{"compound": "AlN", "system": "P atom occupying an Al lattice site, charge +1, spin 1/2, about Cs symmetry, nucleus: Al with 4 N at 1.86 to 1.93 Å, 3.15 Å from the atom with the most spin, mean of 2 alike", "method": "PBEsol on HSE06 geometries", "remark": "this charge is never the stable one", "quadrupole coupling constant C_Q(²⁷Al) [MHz]": 5.44, "local spin population from Voronoi analysis [electrons]": 0.017}